First-principles data

Crystal  Symmetry  Case  measured  Functional  Remark  Result
LiLuNiPb intermetallic  F-43m  under biaxial strain of +1% in the (001) plane  -  MS-B86bl  doubtful: the gap is so narrow that the bands may be inverted  average electron effective mass 0.62 m_0
SnCd3Se4  I4/mmm  -  -  HSE06 hybrid DFT  -  calculated electronic band gap 0.0 eV
WMo2S2Te4  P3m1  -1% uniaxial strain parallel to [11-20]  -  r2SCAN+D3(BJ)  -  elastic strain energy 1.221 meV per atom; uniaxial stress σ (positive in tension) -1.582 GPa
PdTi  Pm-3m  at 16 GPa  -  HSE03  -  calculated electronic band gap 0.0 eV
strontium aluminum oxide (Sr3Al2O6)  I4/mmm  -  Sr3Al2O6 (Pa-3): band gap = 6.3 eV  revPBE0  -  calculated lowest direct bandgap 4.636 eV
Ti3Cu2In3 intermetallic  P-62m  under biaxial strain of -0.8% in the (0001) plane  -  HSE06 hybrid DFT  -  total magnetic moment per atom 0.1 μB per atom
Zr4MoIr3 intermetallic  I4/mmm  -  -  MVS  -  DOS within ~0.2 eV of E_F 0.418 states/eV per atom
CsAg2CdF5  Immm  -  -  r2SCAN meta-GGA  -  calculated lowest direct bandgap 1.841 eV
β-CuCNS  R3m  [11-20] axis strained by +1.6%, remaining dimensions unchanged  -  WC  -  directionally averaged hole effective mass (harmonic mean) 0.781 m_0
gold aluminum gallium selenide (Au2AlGaSe4)  I222  -  -  PET-MAD-S 1.6+D3(BJ) (machine-learned potential)  -  Voigt–Reuss–Hill shear modulus 15.70 GPa; Young's modulus E in the Hill approximation 39.67 GPa; Poisson's ratio from the Hill-averaged bulk and shear moduli 0.263
calcium bismuth oxide (CaBi2O6)  P-31m  under biaxial strain of +1% in the (10-10) plane  -  r2SCAN meta-GGA  -  elastic strain energy 1.004 meV per atom; ⟨σ_∥⟩ (tension positive) 1.333 GPa
alpha-Li3N  -  +2% biaxial strain in (0001), no Poisson relaxation  -  DFT-LDA  -  elastic strain energy 4.554 meV per atom; ⟨σ_∥⟩ (tension positive) 3.229 GPa
BeCd3SeTe3  Cm  -  -  HISS  -  calculated electronic band gap 2.0 eV
LiCdInTe2Se  P1  P1 configuration, 56% heteroatomic pairs  -  r2SCAN meta-GGA  -  atomic volume 31 Å³/atom
CaCdGe2As4  P1  -  -  DFT (PBEsol)  -  atomic volume 24 Å³/atom
Ga5N4P  I-4m2  under biaxial strain of -0.5% in the (001) plane  -  WC  -  DOS within ~0.2 eV of E_F 0.046 states/eV per atom
Hf4Si2CN  P-3m1  -  -  HSE12s  -  bulk modulus 184 GPa
Hf4NbMoSe6Te6  P1  -  -  PET-OMat-S (machine-learned potential)  doubtful: it includes the strain energy of another functional's geometry  heat of formation -0.8 eV atom⁻¹
Ge3SnSe2Te2  P4mm  -0.8% uniaxial strain parallel to [110]  -  HSE06 hybrid DFT  -  calculated lowest direct bandgap 0.594 eV; elastic strain energy 0.839 meV per atom; uniaxial stress σ (positive in tension) -1.210 GPa
V4TiC5  R-3m  +1% biaxial strain in the (0001) plane  -  PET-OMAD-S (machine-learned potential)  -  elastic strain energy 2.756 meV per atom; ⟨σ_∥⟩ (tension positive) 4.948 GPa
strontium indium oxide (SrIn5O8)  F-43m  -  -  HSE06 hybrid DFT  -  calculated electronic band gap 0.0 eV
vanadium tungsten ruthenium silicide (V2WRu3Si3)  Amm2  -  -  r2SCAN meta-GGA  -  heat of formation -0.4 eV atom⁻¹
Pb6STe5  C2/m  under biaxial strain of -1% in the (010) plane  -  GFN1-xTB (tight binding)  -  atomic volume 28 Å³/atom
Mn4Rh4CoIr3Si4  P-43m  -  -  PBEsol+DMFT  -  maximum PM-phase persistent d-shell moment 3.722 Bohr magnetons; maximum instantaneous local moment of a d shell 3.850 Bohr magnetons
indium copper oxide (In4CuO7)  C2/m  constrained to the Y4CuO7 lattice  -  HSE06 hybrid DFT  -  DOS within ~0.4 eV of E_F 0.056 states/eV per atom
Ag2CoSnS4  I-4  -  -  optB88-vdW  doubtful: it includes the strain energy of another functional's geometry  heat of formation -0.3 eV atom⁻¹
C14H12Cl6Si2  P-1  at 0.5 gigapascals  -  rVV10  doubtful  directionally averaged hole effective mass (harmonic mean) 5.612 m_0
manganese cobalt silicide (Mn2CoSi)  F-43m  -  -  rev-vdW-DF2+SOC  doubtful  total magnetic moment per atom 0.7 μB per atom
C4H16Cl6N2Pt  Immm  -2.4% uniaxial strain parallel to [100]  -  r2SCAN+D3(BJ)  -  atomic volume 13 Å³/atom
C8H12O4  P-1  at 4 gigapascals  -  r2SCAN+D3(BJ)-ATM  -  directionally averaged hole effective mass (harmonic mean) 2.046 m_0
rutile-type PdF2  P42/mnm  started as Pnnm  -  vdW-DF2  -  DOS within ~0.2 eV of E_F 0.923 states/eV per atom; total energy with respect to the rutile-type structure 0.020 meV per atom
SbS  P63/mmc  -  -  DFT (PBEsol)  -  DOS within ~0.2 eV of E_F 0.412 states/eV per atom; mean Fermi speed 9.273 10⁵ m/s